We ran PET-OMat-S (machine-learned potential) on Ca$_6$NiAs$_2$ (No. 189) and found that its bulk modulus B$_0$ is 38 GPa.
We ran GGA-PBEsol on Au$_6$Ag$_2$In (No. 12) and found that its bulk modulus B$_0$ is 146 GPa.
When YBiSe (P4/nmm) is calculated with GGA-PBEsol, the bulk modulus B$_0$ is 69 GPa.
We ran r²SCAN on V$_6$Pd$_3$NiAg$_2$ (No. 12) and found that its bulk modulus B$_0$ is 184 GPa.
When Cu2PtNiAl4 (P4/mmm) is calculated with GGA-PBEsol, the bulk modulus B$_0$ is 162 GPa.
We ran PET-OMat-S (machine-learned potential) on SrIrPdGa2 (P4/nmm) and found that its bulk modulus B$_0$ is 93 GPa.
We ran GGA-PBEsol on HfNbCS (No. 187) and found that its bulk modulus B$_0$ is 204 GPa.
When Hf$_6$CrSnPb (No. 174) is calculated with PET-OMat-S (machine-learned potential), the bulk modulus B$_0$ is 100 GPa.